DFT results

Task: estimate the HSE06+D3 result for a 2D slab of ZrHf3S2Se6 (Pm) (1-layer-thick film).
Answer: calculated energy band gap 1.34 eV